ordered Hf0.5Zr0.5O2 in Pc, nearest-neighbor Ga(Hf)–N(O) pair, polar orthorhombic phase, alternating Hf/Zr (001) layers, charge state +3, S = 1/2, O site coordinated by 1 Hf and 2 Zr (average distance 2.11 Å), approximately C1 symmetry by DFT-HSE06 → total net spin on gallium atoms 0.02 electrons, total net spin on hafnium atoms 0.01 electrons, total net spin on nitrogen atoms 0.54 electrons, total net spin on oxygen atoms 0.41 electrons, total net spin on zirconium atoms 0.01 electrons
monoclinic Ga2O3, Ir(Ga), charge +2, spin 1, on the Ga site with 6 O at a mean 2.00 Å, about Cs symmetry by PBEsol on HSE06 geometries → total net spin on gallium atoms 0.04 electrons, total net spin on iridium atoms 1.01 electrons, total net spin on oxygen atoms 0.95 electrons
Ga1 N1, nearest-neighbor Mn(Ga)–Sc(Ga) pair, Q = -1, S = 5/2, point group ~Cs by DFT-HSE06 → total net spin on gallium atoms 0.11 electrons, total net spin on manganese atoms 4.55 electrons, total net spin on nitrogen atoms 0.32 electrons, total net spin on scandium atoms 0.02 electrons
Ga1 P1, nearest-neighbor Mg(Ga)–Zn(Ga) pair, Q = -1, S = 1/2, point group ~Cs by PBEsol on HSE06 geometries (remark: probably depends on the cell's size) → total net spin on gallium atoms 0.10 electrons, total net spin on magnesium atoms 0.03 electrons, total net spin on phosphorus atoms 0.85 electrons, total net spin on zinc atoms 0.03 electrons